CrSeBr in C2/m, No. 12 (in the unit cell of CrTeBr) was studied in HSE06, where its largest on-site spin moment equals 3.268 μ_B.
C₃H₉ClSi in P2₁/m, No. 11 ((100) plane strained biaxially by +2%) was studied in HSE06+D3, where its calculated direct band gap equals 7.194 eV, its elastic strain energy equals 0.121 meV per atom and its half-trace of the in-plane stress tensor (compression negative) equals 0.295 GPa.